## PtAl2 (Fm-3m), freestanding 0.83 nm (110) film, 4 atomic layers, 300 K, current along [1-10]
r²SCAN results
remark: not checked against measurements
ballistic conductance per unit width at E − E_F = -0.2 eV: 6.80 G₀/nm
ballistic conductance per unit width at E − E_F = -0.1 eV: 7.42 G₀/nm
ballistic conductance per unit width at E − E_F = +0.1 eV: 7.09 G₀/nm
ballistic conductance per unit width at E − E_F = +0.2 eV: 8.09 G₀/nm

## CoSi (P213), freestanding 1.75 nm (100) film, 32 atomic layers, both faces Co/Si-terminated and cut 0.87 Å above the next Co/Si layer, with 5.2 F atoms/nm² adsorbed in an ordered layer on the top face, 300 K, current along the less conductive in-plane <100> axis
PBEsol on rescaled r²SCAN geometries results
remark: not checked against measurements; functionals differ widely on its moments
ballistic conductance per unit width at E − E_F = -0.2 eV: 5.04 G₀/nm
ballistic conductance per unit width at E − E_F = -0.1 eV: 4.08 G₀/nm
ballistic conductance per unit width at E − E_F = +0.1 eV: 3.94 G₀/nm
ballistic conductance per unit width at E − E_F = +0.2 eV: 3.59 G₀/nm

## ZrSi2 (Cmcm), freestanding 0.84 nm (110) film, 14 atomic layers, both faces Si-terminated and cut 0.37 Å above the next Si layer, 300 K, current along [1-10]
RPBE on rescaled r²SCAN geometries results
remark: not checked against measurements
G_ball/W: 2.66 G₀/nm
ballistic conductance per unit area: 0.245 ×10¹⁵ S/m²
Sharvin conductance per unit area relative to the bulk value: 1.06
relative conductivity σ/σ_bulk (constant-τ approximation, same τ for both): 0.567

## RhSi (Pnma), freestanding 0.46 nm (010) film, 3 atomic layers, 300 K, current along [100]
PBEsol + non-self-consistent spin-orbit coupling on rescaled r²SCAN geometries results
remark: not checked against measurements; functionals differ widely on its moments; run without spin, though it may be magnetic
ballistic conductance per unit width at E − E_F = -0.2 eV: 1.96 G₀/nm
ballistic conductance per unit width at E − E_F = -0.1 eV: 2.64 G₀/nm
ballistic conductance per unit width at E − E_F = +0.1 eV: 2.78 G₀/nm
ballistic conductance per unit width at E − E_F = +0.2 eV: 2.80 G₀/nm

## PtSi (Pnma), freestanding 0.84 nm (100) film, 12 atomic layers, both faces Si-terminated and cut 0.96 Å above the next Pt layer, 300 K, current along [001]
PBEsol on rescaled r²SCAN geometries results
remark: not checked against measurements
ballistic conductance per unit width at E − E_F = +0.2 eV: 4.16 G₀/nm

## Cu3Al (Pmmn), freestanding 1.16 nm (010) film, with the a axis shorter than b, 9 atomic layers, both faces Al/Cu-terminated, 300 K, current along [100]
RPBE on rescaled r²SCAN geometries results
remark: not checked against measurements
G_ball/W: 13.7 G₀/nm
ballistic conductance per unit area: 0.901 ×10¹⁵ S/m²
Sharvin conductance per unit area relative to the bulk value: 0.889
relative conductivity σ/σ_bulk (constant-τ approximation, same τ for both): 0.924

## NbAs (I41md), freestanding 1.13 nm (112) film, 10 atomic layers, unlike faces with the top one Nb-terminated, with 3.2 N atoms/nm² adsorbed in an ordered layer on the top face, 300 K, current along [1-10]
RPBE on rescaled r²SCAN geometries results
remark: not checked against measurements; functionals differ widely on its moments
G_ball/W: 1.77 G₀/nm
ballistic conductance per unit area: 0.120 ×10¹⁵ S/m²
Sharvin conductance per unit area relative to the bulk value: 2.00
relative conductivity σ/σ_bulk (constant-τ approximation, same τ for both): 0.539
ballistic conductance normalized to the clean-film value in the same crystallographic direction: 0.906

## TaC (Fm-3m), freestanding 0.47 nm (110) film, 3 atomic layers, 300 K, current along [001]
r²SCAN results
remark: not checked against measurements; magnetic here, unlike the bulk, perhaps spuriously
ballistic conductance per unit width at E − E_F = -0.2 eV: 3.71 G₀/nm
ballistic conductance per unit width at E − E_F = -0.1 eV: 3.64 G₀/nm
ballistic conductance per unit width at E − E_F = +0.1 eV: 3.49 G₀/nm
ballistic conductance per unit width at E − E_F = +0.2 eV: 3.49 G₀/nm

## Ta2Si (I4/mcm), freestanding 1.6 nm (110) film, 15 atomic layers, both faces Ta-terminated and cut 0.75 Å above the next Si layer, 300 K, current along [001]
PBEsol on rescaled r²SCAN geometries results
remark: not checked against measurements
ballistic conductance per unit width at E − E_F = -0.2 eV: 11.0 G₀/nm
ballistic conductance per unit width at E − E_F = -0.1 eV: 12.5 G₀/nm
ballistic conductance per unit width at E − E_F = +0.1 eV: 11.6 G₀/nm
ballistic conductance per unit width at E − E_F = +0.2 eV: 9.30 G₀/nm

## AuAl2 (Fm-3m), freestanding 1.04 nm (111) film, 9 atomic layers, both faces Al-terminated and cut 0.87 Å above the next Au layer, 300 K, current along [10-1]
RPBE on rescaled r²SCAN geometries results
remark: not checked against measurements
ballistic conductance per unit width at E − E_F = -0.2 eV: 9.72 G₀/nm
ballistic conductance per unit width at E − E_F = -0.1 eV: 8.93 G₀/nm
ballistic conductance per unit width at E − E_F = +0.1 eV: 9.33 G₀/nm
ballistic conductance per unit width at E − E_F = +0.2 eV: 7.84 G₀/nm

## NbP (I41md), freestanding 0.67 nm (100) film, 4 atomic layers, with 2.6 N atoms/nm² adsorbed in an ordered layer on the top face, 300 K, current along [010]
PBEsol + non-self-consistent spin-orbit coupling on rescaled r²SCAN geometries results
remark: not checked against measurements; functionals differ widely on its moments
G_ball/W: 4.00 G₀/nm
ballistic conductance per unit area: 0.467 ×10¹⁵ S/m²
Sharvin conductance per unit area relative to the bulk value: 8.01
relative conductivity σ/σ_bulk (constant-τ approximation, same τ for both): 3.67
ballistic conductance normalized to the clean-film value in the same crystallographic direction: 0.984

## OsAl (Pm-3m), freestanding 1.12 nm (111) film, 13 atomic layers, both faces Al-terminated, 300 K, current along [10-1]
PBEsol on rescaled r²SCAN geometries results
remark: not checked against measurements
ballistic conductance per unit width at E − E_F = -0.2 eV: 12.2 G₀/nm
ballistic conductance per unit width at E − E_F = -0.1 eV: 12.3 G₀/nm
ballistic conductance per unit width at E − E_F = +0.1 eV: 10.4 G₀/nm
ballistic conductance per unit width at E − E_F = +0.2 eV: 10.3 G₀/nm

## Pd2Si (P-62m), freestanding 1.68 nm (10-10) film, 21 atomic layers, both faces Pd-terminated and cut 0.34 Å above the next Si layer, 300 K, current along [0001]
RPBE on rescaled r²SCAN geometries results
remark: not checked against measurements
G_ball/W: 7.40 G₀/nm
ballistic conductance per unit area: 0.336 ×10¹⁵ S/m²
Sharvin conductance per unit area relative to the bulk value: 0.708
relative conductivity σ/σ_bulk (constant-τ approximation, same τ for both): 0.500

## Cu2Al3 (P-3m1), freestanding 0.2 nm (11-20) film, 1 atomic layer, 300 K, current along [1-100]
r²SCAN results
remark: not checked against measurements
G_ball/W: 2.53 G₀/nm
ballistic conductance per unit area: 0.959 ×10¹⁵ S/m²
Sharvin conductance per unit area relative to the bulk value: 1.72
relative conductivity σ/σ_bulk (constant-τ approximation, same τ for both): 1.19

## Ru2Al3 (I4/mmm), freestanding 1.09 nm (110) film, 5 atomic layers, 300 K, current along [1-1-1]
PBEsol + non-self-consistent spin-orbit coupling on rescaled r²SCAN geometries results
remark: not checked against measurements
G_ball/W: 5.19 G₀/nm
ballistic conductance per unit area: 0.370 ×10¹⁵ S/m²
Sharvin conductance per unit area relative to the bulk value: 1.16
relative conductivity σ/σ_bulk (constant-τ approximation, same τ for both): 0.789

## CuAl2 (I4/mcm), freestanding 0.8 nm (100) film, 8 atomic layers, both faces Al-terminated and cut 1.09 Å above the next Al layer, with 3.5 Cl atoms/nm² adsorbed in an ordered layer on the top face, 300 K, current along [001]
PBEsol on rescaled r²SCAN geometries results
remark: not checked against measurements
ballistic conductance per unit width at E − E_F = -0.2 eV: 8.01 G₀/nm
ballistic conductance per unit width at E − E_F = -0.1 eV: 7.87 G₀/nm
ballistic conductance per unit width at E − E_F = +0.1 eV: 7.54 G₀/nm
ballistic conductance per unit width at E − E_F = +0.2 eV: 7.36 G₀/nm